Calculated properties

a bilayer of GaSe-type Ga2SSe (S-Ga-Ga-Se from the bottom) on H-MoTe2 in AbA CaaC stacking (sites labeled bottom to top, uppercase for anions and lowercase for cations, strained to the same lattice parameter) was studied in r2SCAN+rVV10 (remark: not checked against measurements), where its valence band maximum relative to the vacuum above (at K) equals -4.883 eV, its share of the valence band maximum on layer 1 from the bottom equals 100 %, its share of the valence band maximum on layer 2 from the bottom equals 0.00 %, its conduction band minimum relative to the vacuum above (at K) equals -3.852 eV, its share of the conduction band minimum on layer 1 from the bottom equals 100 % and its share of the conduction band minimum on layer 2 from the bottom equals 0.00 %.

Be on Si's site at the 30° Shockley partial in Si (elemental silicon) (space group Fd-3m) (Burgers vector 1/6⟨112⟩, line along ⟨110⟩, glide plane (111), core structure: glide set, with its core atoms paired along the line, one defect per 15.4 Å of line) was studied in r2SCAN (remark: this method missed its lab check), where its binding energy to the dislocation (positive if they attract, Fermi level 0.14 eV above the valence band) equals 0.70 eV and its binding energy to the dislocation (positive if they attract, Fermi level 0.73 eV above the valence band) equals 0.20 eV.

NH3* on Al/Ni-terminated NiAl(110) precovered with 6.4 NH/nm² (0.94 nm² surface supercell) was studied in rev-vdW-DF2 (remark: the surface itself rearranges), where its shortest bond from adsorbate N to surface Al equals 2.10 Å and its N-H bond length within the adsorbate equals 1.03 Å.

Within PBEsol, rutile TiO2 with 2 In for Ti and 1 O vacancy in 16 formula units (lowest arrangement found, stress-free, space group P1, the ideal rutile cell's axes a ≤ b, single domain at 0 K and fixed strain) (remark: the same calculation in r2SCAN+rVV10 missed its lab check; the rutile cell can't hold a distortion that may lower it; undoped rutile TiO2 comes out much too soft) is found to have a lowest principal static permittivity of 32.9, a middle principal static permittivity of 85.3 and a highest principal static permittivity of 163.

gaseous Ir(PH2)F5 was studied in ωB97M-V//ωB97X-D3(BJ) (remark: spin-contaminated; a ground state's spin is unsure; a species has a lower, rearranged form), where its ground-state spin multiplicity equals 2.

Within r2SCAN, O_i near the SiO2/Si3N4 interface (interface 2, depth 1.4 Å (a-Si3N4), coordinated by 2 Si at charge +2 and by 2 Si at charge -2, EF = a-Si3N4 VBM, O2 reference molecules) (remark: one site in one model; includes a wider rearrangement of the stack; the defect moves or rebonds away from this site; not converged with the cell's size; its depth differs with its charge; not checked against measurements) is found to have a formation energy (charge +2) of 0.04 eV.

A Ga atom (bonded to 4 O; 3.41 Å from the defect) at an O vacancy holding two H (charge 0; as two H on metals; the missing O was bonded to 3 Ga; nearest metals Ga at 1.9 Å, Ga at 2.2 Å, Ga at 2.6 Å, Ga at 2.7 Å and Ga at 2.9 Å) in amorphous Ga2O3 was studied in LAK on r2SCAN geometries (remark: such values missed their lab check; a learned potential made the glass), where its quadrupole coupling C_Q of ⁷¹Ga equals 20.9 MHz.

Within PBEsol ΔSCF on r2SCAN+rVV10 geometries, a surface Co atom (bonded to 7 Si, and to W of the adsorbate; 0.3 Å below the adsorbate-free surface's top heavy atom) beside reacted WCl6 (split into Cl5W (on Co and Si) and Cl (on Si)) on bare CoSi2(111), ending in a Si-Co-Si trilayer (coverage 0.91 per nm²) (remark: its lab check passed, but had no case like this; other products may be lower) is found to have a core-level Co 2p3/2 binding-energy shift (relative to the substrate's own line) of 0.28 eV.

Within r2SCAN on HSE06 geometries, the Sc_Hf–Y_Hf complex in ordered Hf0.5Zr0.5O2 (space group Pc) (polar orthorhombic phase, Hf and Zr in alternate (001) planes, charge -1, spin 1/2, about C1 symmetry, nucleus: Sc with 7 O at 2.05 to 2.32 Å, part of the defect, 2.05 Å from the atom with the most spin) (remark: transition-metal guests' couplings missed their lab check; this charge is never the stable one) is found to have an isotropic ⁴⁵Sc hyperfine coupling a of -20.2 MHz and an axial ⁴⁵Sc hyperfine coupling b (A∥ = a + 2b) of 0.49 MHz.

one He atom on free-standing monolayer 1H-MoTe2 with one Te vacancy in the upper face was studied in transition-state theory on rev-vdW-DF2 on r2SCAN+rVV10 geometries (remark: not checked against measurements; rough, by a factor of ten or more; no tunnelling), where its log10 of the rate of crossing the barrier through the sheet in s⁻¹ (per opening, from the gas at 1 bar, 25 °C) equals -59.9 and its log10 of the rate of crossing the barrier through the sheet in s⁻¹ (per opening, from the gas at 1 bar, 400 °C) equals -22.8.

Within LAK on r2SCAN geometries, a Ga atom (bonded to 5 O; 3.55 Å from the defect) at an O vacancy (charge +2; the missing O was bonded to 3 Ga; nearest metals Ga at 1.8 Å, Ga at 2.0 Å, Ga at 2.4 Å, Ga at 3.2 Å and Ga at 3.2 Å) in a-GaZnO (Ga:Zn = 5:1) (remark: such values missed their lab check; a learned potential made the glass; the sign means little, as η is near 1) is found to have a quadrupole coupling C_Q of ⁷¹Ga of -16.1 MHz.

An O atom (bonded to 2 In and 2 Ga; to 1 In and 2 Ga without the defect; 3.28 Å from the defect) at an O vacancy holding one H (charge -1; as H on metal; the missing O was bonded to 2 In and 1 Ga; nearest metals In at 1.9 Å, In at 1.9 Å, Ga at 1.9 Å, In at 3.3 Å and Ga at 3.5 Å) in amorphous In-Ga oxide (In:Ga = 1:2) was studied in LAK on r2SCAN geometries (remark: such values missed their lab check; a learned potential made the glass; metals trap two of the electrons, and in HSE06 such forms are almost never as stable as charge +1), where its quadrupole coupling C_Q of ¹⁷O equals 3.65 MHz.

The Al_In–W_In complex in bixbyite diindium trioxide (charge +3, on the In site with 6 O at 2.13 to 2.23 Å, atom: O with 1 Al at 2.00 Å, 1 W at 2.09 Å, 2 In at 2.33 to 2.40 Å and 1 O at 2.55 Å, 2.0 Å from the defect) was studied in PBEsol ΔSCF on r2SCAN geometries (remark: such values missed their lab check), where its core-level O 1s binding-energy shift (relative to the perfect crystal) equals 1.26 eV.

Within optB86b-vdW on r2SCAN geometries, Pd on N's site in TiAlN2 (space group I41/amd) (an ordered alloy) (remark: not checked against measurements) is found to have a solution energy (against bulk Pd and N2) of 8.10 eV.

An O atom (bonded to 2 In and 2 Zn; 3.61 Å from the defect) at an O vacancy holding two H (charge +2; as one H on metal and a hydroxyl; the missing O was bonded to 2 In and 2 Zn; nearest metals In at 2.1 Å, Zn at 2.1 Å, Zn at 2.4 Å, In at 2.8 Å and Zn at 3.0 Å) in a-InZnO (In:Zn = 1:2) was studied in LAK on r2SCAN geometries (remark: such values missed their lab check; a learned potential made the glass), where its quadrupole coupling C_Q of ¹⁷O equals -2.13 MHz.

The Lomer edge dislocation in Al (aluminium) (space group Fm-3m) (Burgers vector 1/2⟨110⟩, line along ⟨110⟩, glide plane (001), core structure: spread on (001), dipole array with cores 42 Å apart) was studied in RPBE on PBEsol geometries (remark: not checked against measurements), where its line energy (core and elastic parts) equals 0.654 eV/Å.